Crystal  Symmetry  Case  Functional  Remark  Result
zinc-blende AlSb  -  C-for-Sb substitution, q = -1, n_def = 1 × 10²⁰ cm⁻³, no scattering by free carriers  r²SCAN + T-matrix and Boltzmann transport  this method missed its lab check on dopants that give free carriers; the defect's scattering is probably a little low  reduction of the lattice thermal conductivity at 300 K 61 %; added thermal resistivity at 300 K 25 m K/kW
ZrN  Fm-3m  unsupported (100) film with a thickness of 1.83 nm, made, 8-atomic-layer film with current flowing along [001] at 300 K  r2SCAN  not checked against measurements  ballistic conductance per width (Fermi level shifted by -0.2 eV) 21.4 G₀/nm; ballistic conductance per width (Fermi level shifted by -0.1 eV) 21.7 G₀/nm; ballistic conductance per width (Fermi level shifted by +0.1 eV) 22.4 G₀/nm; ballistic conductance per width (Fermi level shifted by +0.2 eV) 23.4 G₀/nm
O⁻ production by DEA to gas-phase WO2Cl2 with WOCl2 as the neutral fragment  -  -  PBE0-D3(BJ)//ωB97X-D3(BJ)  not checked against measurements; a ground state's spin is unsure  thermochemical threshold energy at 0 K 5.53 eV
Ir(111) slab, initially bare, with Cl surface coverage of 7.9 atoms per square nanometre  -  reaction Cl(g) → Cl(surface), 0.76 nm² supercell  RPBE//r²SCAN+rVV10  r2SCAN+rVV10 missed its lab check  mean reaction energy (from zero up to this coverage) -2.36 eV
Be-doped rutile TiO2 with 1 Be replacing Ti and 1 O vacancy per 8 formula units  -  lowest in energy of the arrangements tried, relaxed to σ_ij = 0, P1 space group, indexed on the ideal rutile cell with a ≤ b  r²SCAN+rVV10  not checked against measurements; undoped rutile TiO2 comes out much too soft; includes local shifts around the defects  mean polar displacement of Ti along a 0.005 Å; mean polar displacement of Ti along b 0.014 Å; mean polar displacement of Ti along c 0.099 Å
gas-phase dissociative ionization e⁻ + Sb(vinyl)2 → Sb(vinyl)⁺ + C2H3 + 2 e⁻  -  -  r²SCAN-D4//ωB97X-D3(BJ)  not checked against measurements  thermochemical threshold energy at 0 K 10.50 eV
SiH3 adsorbed on Si-terminated tetragonal MoSi2(112)  -  -  rev-vdW-DF2  -  net Bader charge on the adsorbate 0.05 e; work function change on adsorption (one adsorbate per 1.24 nm²) 0.05 eV; highest harmonic wavenumber of the adsorbate 2142 cm-1
diamond-cubic Ge  Fd-3m  divacancy (V2), at the measured lattice, charge -3, spin 1/2, about C1 symmetry, nucleus: Ge with 3 Ge at 2.49 to 2.53 Å, 4.28 Å from the atom with the most spin  DD-PBE0 on HSE06 geometries  probably depends on the cell's size; sensitive to the k-mesh; rough, as it's sensitive to the k-mesh; the isotropic part lacks core polarization  isotropic ⁷³Ge hyperfine coupling a -13.4 MHz; axial ⁷³Ge hyperfine coupling b (A∥ = a + 2b) -1.07 MHz
the aqueous cleavage of the Si-N bond of Si(NH2)2(OH)-NHSiH3 (a cluster model of silicon nitride) by HF with H3O⁺  -  3 further explicit waters, etchant at 1 mol/L, its parts already together, associative path  LC-ωPBE-D3(BJ)/SMD//B3LYP-D4  this method missed its lab check  Gibbs energy of the reactant complex relative to the separated reactants (25 °C) -25.7 kJ/mol; Gibbs energy of the first transition state relative to the separated reactants (Si-F forms and H transfer, 25 °C) -11.7 kJ/mol; Gibbs energy of the first intermediate relative to the separated reactants (adduct, 25 °C) -50.4 kJ/mol; Gibbs energy of the second intermediate relative to the separated reactants (adduct, 25 °C) -109.4 kJ/mol; Gibbs energy of the third transition state relative to the separated reactants (Si-O forms, 25 °C) -79.2 kJ/mol; Gibbs energy of the third intermediate relative to the separated reactants (adduct, 25 °C) -98.9 kJ/mol
bare Au(111)  -  ordered monolayer of the phosphonic acid C12H27O3P (R-PO(OH)2 → RPO3* + H2, R = dodecyl)  optB88-vdW on rev-vdW-DF2 geometries  this kind of calculation missed its lab check; without the herringbone reconstruction  packing density with the lowest energy per molecule (out of 3.43, 3.92 and 4.58) 3.92 molecules/nm²
pair of neutral P and Ba atoms in vacuum  -  in the lowest electronic state located  scalar-relativistic r²SCAN  -  highest occupied orbital energy (1.2 Å apart) -2.07 eV; highest occupied orbital energy (1.3 Å apart) -1.69 eV; highest occupied orbital energy (1.4 Å apart) -2.54 eV; highest occupied orbital energy (1.5 Å apart) -2.53 eV; highest occupied orbital energy (1.6 Å apart) -2.48 eV; highest occupied orbital energy (1.8 Å apart) -2.66 eV
Rh monomer at an A step (square microfacet) on Cu(111)  -  -  transition-state theory on r²SCAN+rVV10  this method missed its lab check on barriers; the adatom is metastable, as it's lower once it enters or rearranges the surface; the prefactor is assumed, and may be tenfold off; only a scale, as the barrier is under 3 kT  rate per path of descending the step by exchange (100 °C) 1.4e+11 s⁻¹; rate per path of descending the step by exchange (250 °C) 3e+11 s⁻¹; rate per path of descending the step by exchange (400 °C) 4.7e+11 s⁻¹
near-interface H interstitial in SiO2/Si(110)  -  on the a-SiO2 side, 5.2 Å from interface 2, bonds: 1 O at charge +1, 1 Si at charge -1  TASK  one site in one model; one charge is only metastable; a lower state of another sort isn't counted; the same calculation in HSE06 missed its lab check  transition level above valence band of Si (+1/0) 1.27 eV
hexagonal GaN  -  Mo-for-Ga substitution, charge state +1, 2 unpaired electrons, free-carrier scattering neglected, defect concentration 1 × 10²⁰ cm⁻³  r²SCAN + T-matrix and Boltzmann transport  this method missed its lab check on dopants that give free carriers; leaves out scattering by the defect's spin or reorientation  mean phonon-defect scattering rate from the mass change alone (1 THz) 0.0066 ns⁻¹; mean phonon-defect scattering rate from the mass change alone (1.5 THz) 0.036 ns⁻¹; mean phonon-defect scattering rate from the mass change alone (2 THz) 0.13 ns⁻¹; mean phonon-defect scattering rate from the mass change alone (3 THz) 1.0 ns⁻¹; mean phonon-defect scattering rate from the mass change alone (4 THz) 8.1 ns⁻¹; mean phonon-defect scattering rate from the mass change alone (6 THz) 11 ns⁻¹
rutile TiO2 with 1 Ti replaced by Al and 1 O by F in a supercell of 8 formula units  -  epitaxial (110) film at a biaxial strain of 0%, most stable of the arrangements tested, Cm phase, in the ideal rutile frame with a ≤ b  LDA  not checked against measurements; the cell is polar, so this may be a frozen ferroelectric's response; undoped rutile TiO2 comes out much too soft; includes local shifts around the defects  ionic polarization from formal charges 9.0 μC/cm²
pair of neutral Cl and Zr atoms in vacuum  -  lowest electronic state found, head-on collision, vs. center-of-mass energy  scalar-relativistic ωB97M-V  not checked against measurements  distance of closest approach (at 1 eV) 1.731 Å; distance of closest approach (at 3 eV) 1.672 Å; distance of closest approach (at 10 eV) 1.532 Å; distance of closest approach (at 30 eV) 1.327 Å; distance of closest approach (at 100 eV) 1.048 Å; distance of closest approach (at 300 eV) 0.795 Å
gas-phase dissociation NbF4(NHMe) → NbF4 + NHMe  -  -  PBE0-D3(BJ)//ωB97X-D3(BJ)  not checked against measurements  bond dissociation energy at 0 K 3.20 eV
substitutional H on an O site (H_O) in amorphous InGaZnO4 quenched at 270 K/ps  -  charge +1, with H bonded to Zn at 1.80 Å, Ga at 1.84 Å, In at 2.13 Å, and 2.54 Å from the nearest O  r2SCAN  a learned potential made the glass; this method's wavenumbers just missed their lab check  highest harmonic wavenumber of H 1205 cm-1; Bader charge of H -0.49 e
GaAs  F-43m  extrinsic (extra-plane) stacking fault on (111), image separation of 52 Å  HSE06 on r²SCAN geometries  -  calculated band gap without the fault 1.354 eV
Si(100)-(2×1) with every dimer capped by one OH and one H, the OH groups aligned on one side of the row  -  Hf atom (in C9H24HfN3; bonded to 3 N, and to O of the surface) of the adsorbed product of the step O-H* + Hf(NEtMe)4 → O-Hf(NEtMe)3* + HNEtMe, adsorption density 0.85 nm⁻²  r²SCAN on r²SCAN+rVV10 geometries  the product may have lower forms; less sure, as electrons probably drifted into a level that the hole pulls down  Bader charge of Hf (with the core hole, counting its charge) 2.39 e; adsorbate's gain of Bader electrons with the core hole (which overstates the charge transfer) 0.26
amorphous In-Ga-Zn oxide (In:Ga:Zn = 2:1:2)  -  O atom (bonded to 3 In and 1 Ga at 1.87 to 2.60 Å), defect-free, quenched sample 2  HSE06 on r²SCAN geometries  such values missed their lab check; a learned potential made the glass  quadrupole coupling C_Q of ¹⁷O 2.65 MHz
bare Co(0001)  -  Al atom (in CH3Al; bonded to C, and to 3 Co of the surface) of reacted AlMe3 (split into CH3Al (on Co) and 2 × CH3 (on Co)), coverage 1.19 per nm²  RPBE ΔSCF on r²SCAN+rVV10 geometries  not checked against measurements; other products may be lower  core-level Al 2p3/2 binding-energy shift (relative to Al bonded to 3 C in gaseous AlMe3, after adding the adsorbate-free surface's work function) -2.01 eV
reaction Ti(N(CH3)2)Cl* → TiCl* + N(CH3)2* on Si-terminated C54-TiSi2(111)  -  -  RPBE//rev-vdW-DF2  this method puts whole depositions too far uphill  reaction energy (each species adsorbed separately) 0.05 eV
quartz-type GeO2  -  Al-for-Ge substitution  DD-RSH-CAM  this method missed its lab check  highest stable charge 3 e; lowest stable charge -1 e
bare m-ZrO2(-111) with adsorbed WF6  -  molecular adsorption, coverage 0.75 nm⁻²  r²SCAN+rVV10  at best metastable, as a reacted form is lower in r2SCAN+rVV10  deformation energy of the surface 1.22 eV; deformation energy of the adsorbate 3.21 eV; interaction energy of the deformed adsorbate and surface -7.06 eV; nonlocal dispersion term of the adsorption energy -0.47 eV
Cl atom elimination from GaCl2(AsH3) upon gas-phase electron capture to leave the GaCl(AsH3)⁻ anion  -  -  CCSD(T)//ωB97X-D3(BJ)  not checked against measurements  thermochemical threshold energy at 0 K 1.95 eV
In-Ga-O in the amorphous phase (In:Ga at. ratio 1:1)  -  O atom (bonded to 3 In; 2.89 Å from the defect) at interstitial H (charge -1; as a hydroxyl; nearest metals Ga at 2.5 Å, In at 2.6 Å, Ga at 2.8 Å, In at 3.2 Å and In at 3.3 Å)  HSE06 on r²SCAN geometries  such values missed their lab check; a learned potential made the glass; metals trap two of the electrons, and in HSE06 such forms are almost never as stable as charge +1  quadrupole coupling C_Q of ¹⁷O 4.95 MHz
the gas-phase reaction CoH(CO)4 → Co(CO)4 + H  -  -  PBE0-D3(BJ)  -  Co-H distance to the leaving ligand in the reactant 1.468 Å; total Wiberg-Mayer bond order to the leaving ligand 0.52; relaxed force constant of the bond that breaks 253 N/m; Bader charge on the leaving ligand in the reactant -0.09 e; electronic dissociation energy to unrelaxed fragments 267 kJ/mol
4H-SiC(0001), with one H on each top Si atom, after adsorbing 4.1 HF per nm²  -  removal of one surface atom as CF4(g), 0.98 nm² supercell  rev-vdW-DF2//r²SCAN+rVV10  not checked against measurements; a rebuilt layer, which a real surface needn't reach; an upper bound; on the hexagonally stacked one of this polytype's two terraces  removal energy (at the easiest site found, with any ligands taken from the surface) 10.20 eV
2H-WSe2  P63/mmc  interstitial Si  r²SCAN+rVV10  -  distance from the Si atom to its nearest neighbour, Se (charge 0) 2.10 Å; distance from the Si atom to its nearest neighbour, Se (charge -1) 2.10 Å; distance from the Si atom to its nearest neighbour, Se (charge -2) 2.09 Å
(33-62) twin in WC-type TaN  -  -  r2SCAN  -  radius of the largest interstitial hole, to the nearest nucleus 2.14 Å
dissociation of adsorbed MoO(CH3)Cl2 into adsorbed Mo(CH3)Cl2 and O on Mo(110)  -  -  optB88-vdW//rev-vdW-DF2  the same calculation in rev-vdW-DF2 missed its lab check; a bond is so stretched that an adsorbate may be little more than its pieces; an earlier saddle may be higher; further bonds break past the saddle  activation barrier from the adsorbed reactant 0.13 eV